First-principles data

We ran HSE06 on SnTlMn [I4mm, tetragonal] (remark: doubtful: it relaxed to a cell whose proportions differ from the given one's by over 8%) and found that its lowest optical-branch frequency at the BZ center (negative for an imaginary mode) is 33.22 cm⁻¹.

We ran HSE06 on ordered Cs0.5K0.5Br [R-3m, rhombohedral] (pressurized to 3 GPa) and found that its lowest optical-branch frequency at the BZ center (negative for an imaginary mode) is 76.09 cm⁻¹.

We ran AM05 on SnAlCuTe4 [I-4, tetragonal] and found that its lowest optical-branch frequency at the BZ center (negative for an imaginary mode) is 51.29 cm⁻¹.

We ran PBEsol on Ga2Co3B2 [Cmmm, orthorhombic] (constrained to the Co3Al2B2 lattice) and found that its lowest optical-branch frequency at the BZ center (negative for an imaginary mode) is 80.72 cm⁻¹.

We ran PET-OMAD-S (machine-learned potential) on NiHfP [P-6m2, hexagonal] (-1.2% (0001) biaxial strain) and found that its lowest optical-branch frequency at the BZ center (negative for an imaginary mode) is 118.9 cm⁻¹.

We ran r²SCAN on IrSi2 [Pnnm, orthorhombic] and found that its lowest optical-branch frequency at the BZ center (negative for an imaginary mode) is 64.85 cm⁻¹.

When ordered Ga0.25Al0.75N [R-3m, rhombohedral] (+0.75% uniaxial deformation along [1-100]) is calculated with PBEsol, the lowest optical-branch frequency at the BZ center (negative for an imaginary mode) is 145.2 cm⁻¹, the direction-averaged lattice contribution to the thermal conductivity at 300 K is 17.86 W/(m·K), the lattice thermal conductivity perpendicular to the c axis at 300 K is 21.43 W/(m·K), the c-axis phonon thermal conductivity κph at T = 300 K is 10.73 W/(m·K) and the average κL at 300 K (isotopically pure) is 17.96 W/(m·K).

When As4Te3 [R-3m, rhombohedral] (pressurized to 1.5 GPa) is calculated with LDA, the lowest optical-branch frequency at the BZ center (negative for an imaginary mode) is 57.18 cm⁻¹.

When ordered Sn0.25Si0.25Ge0.5 [Pm, monoclinic] is calculated with PBEsol, the lowest optical-branch frequency at the BZ center (negative for an imaginary mode) is 42.63 cm⁻¹.

We ran HSE06 on Hg3BeS4 [I-42m, tetragonal] (-1% (001) biaxial strain) and found that its lowest optical-branch frequency at the BZ center (negative for an imaginary mode) is 33.26 cm⁻¹.

We ran PBEsol on Cu3Au-type Ni3Pt (+0.5% (001) biaxial strain) and found that its lowest optical-branch frequency at the BZ center (negative for an imaginary mode) is 157.2 cm⁻¹.

When InTe [Fm-3m] (+4.5% shear strain between [001] and [110]) is calculated with SevenNet-l3i5 (machine-learned potential), the lowest optical-branch frequency at the BZ center (negative for an imaginary mode) is 85.14 cm⁻¹.

We ran SevenNet-l3i5 (machine-learned potential) on ordered Ta0.5Nb0.5Mo [P4/mmm, tetragonal] and found that its lowest optical-branch frequency at the BZ center (negative for an imaginary mode) is 101.2 cm⁻¹.

When TiFe5 [F-43m] (at 5 GPa) is calculated with CHGNet 0.3.0 (machine-learned potential), the lowest optical-branch frequency at the BZ center (negative for an imaginary mode) is -31.29 cm⁻¹.

When Au2Pt [C2/m, monoclinic] (-1.2% uniaxial deformation along [100]) is calculated with r²SCAN, the lowest optical-branch frequency at the BZ center (negative for an imaginary mode) is 72.23 cm⁻¹.

When TiPt5P [P4/mmm] is calculated with PET-OMat-S (machine-learned potential), the lowest optical-branch frequency at the BZ center (negative for an imaginary mode) is 73.07 cm⁻¹.